{"compound": "reaction Al(C2H5)(Cp)* → Al(Cp)* + C2H5* on Al/Ru-terminated RuAl(110)", "method": "harmonic transition-state theory on optB88-vdW//rev-vdW-DF2", "remark": "the same calculation in rev-vdW-DF2 missed its lab check on barriers; an adsorbate's ring lies on the surface, and has nearly left its metal", "log10(k_f/s⁻¹) at 200 °C": 6.6, "log10(k_f/s⁻¹) at 300 °C": 7.5, "log10(k_f/s⁻¹) at 400 °C": 8.1, "log10 of the reverse rate constant in s⁻¹ at 300 °C, per site at unit coverages": 11.2}